Calculated properties

r2SCAN+rVV10 gives the reaction Zr-O + H2 → Zr-H + H-O of one molecule with one Zr-O bond in amorphous phase of Zr2Al2O7 (one site picked for a low TS, d(Zr–O) = 2.12 Å, CN(attacked Zr) = 6 O, CN(leaving O) = 2 Al + 1 Zr, angles to the bond at O = 108°, 130°) (remark: this method missed its lab check on reaction energies; a learned potential made the glass; other bonds change too; the search is unsure in glasses with a metal; the attacked bond doesn't fully break) a reaction energy (from the free gas and the empty glass, negative if favourable) of 1.11 eV.